hybrid DFT (HSE06) gives a pair made of an O-site vacancy and F at the O position (V_O–F_O) in zircon (ZrSiO₄) (charge -2, spin 1/2, about Cs symmetry) a total spin population on the F atoms of 0.00 electrons, a total spin population on the O atoms of 0.24 electrons, a total spin population on the Si atoms of 0.18 electrons and a total spin population on the Zr atoms of 0.59 electrons.
hybrid DFT (HSE06) predicts that a pair made of F at the O position and F at the O position (F_O–F_O) in rutile TiO₂ in No. 136 (charge 0, spin 1, about C2 symmetry) has a total spin population on the F atoms of 0.00 electrons, a total spin population on the O atoms of 0.09 electrons and a total spin population on the Ti atoms of 1.91 electrons.
PBEsol on HSE06 geometries gives a pair made of interstitial F and Mo at the In position (Fᵢ–Mo_In) in c-In₂O₃ (charge 0, spin 1, on the In site with 6 O at a mean 2.19 Å, about C1 symmetry) a total spin population on the F atoms of 0.03 electrons, a total spin population on the In atoms of 0.18 electrons, a total spin population on the Mo atoms of 1.35 electrons and a total spin population on the O atoms of 0.44 electrons.
DD-PBE0 on HSE06 geometries gives F on O's site next to La on Hf's site in monoclinic HfO2 in P21/c (charge +1, spin 1/2, on the O site with 3 Hf at a mean 2.08 Å, about C1 symmetry) a total spin population on the F atoms of 0.00 electrons, a total spin population on the Hf atoms of -0.03 electrons, a total spin population on the La atoms of 0.03 electrons and a total spin population on the O atoms of 1.00 electrons.
r2SCAN on HSE06 geometries gives a pair made of Ge at the La position and F at the O position (Ge_La–F_O) in hexagonal La₂O₃ (charge +1, spin 1/2, on the O site with 6 La at a mean 2.73 Å, about Cs symmetry) (remark: this charge is never the stable one) a total spin population on the F atoms of 0.01 electrons, a total spin population on the Ge atoms of 0.42 electrons, a total spin population on the La atoms of 0.07 electrons and a total spin population on the O atoms of 0.50 electrons.
r2SCAN on HSE06 geometries gives a pair made of interstitial F and a substitutional S dopant (Fᵢ–S_Si) in diamond cubic Si (charge 0, spin 1/2, about Cs symmetry) (remark: probably depends on the cell's size; sensitive to the k-mesh) a total spin population on the F atoms of 0.02 electrons, a total spin population on the S atoms of 0.03 electrons and a total spin population on the Si atoms of 0.95 electrons.